1. YGd3SrSi3O13 (P6_3, #173): r²SCAN+U, at the excited state's structure E_CBM − E(Ce³⁺ 5d) 0.76 eV